Simulation summary

With r²SCAN, we obtain for Y2Rh6SiB (space group Fm-3m) a shortest Rh–B bond length of 2.05 Å, a shortest Rh–Si bond length of 2.25 Å and a shortest Y–Rh bond length of 3.04 Å.
With r2SCAN+SOC, we obtain for RbK2IrH6 (space group Fm-3m) a spin-orbit split-off energy of 0.61 eV, a spin splitting of the valence band of 0.00 meV, a VB spin-splitting coefficient α of 0.00 eV Å, a conduction-band spin splitting of 0.00 meV and a conduction band spin splitting parameter α$_c$ of 0.00 eV Å.